Within PBEsol + transition-state theory with r2SCAN vibrations, IrSi (iridium monosilicide) in Pnma (0.2 at.% Ir-rich) (remark: the same calculation in r2SCAN missed its lab check on diffusion in compounds; the perfect crystal would probably distort at 0 K; the crystal distorts easily, so it may depend on the cell; may not be converged with the cell's size; a lower path may exist) is found to have an activation energy for net-transport (not tracer) diffusion of Ir along the b axis at 300 °C of 1.48 eV, a log10 D_Ir (cm²/s) at 100 °C, ∥ b, net transport, not tracer of -26.8, a log10 D_Ir (cm²/s) at 300 °C, ∥ b, net transport, not tracer of -19.9 and a log10 D_Ir (cm²/s) at 400 °C, ∥ b, net transport, not tracer of -18.0.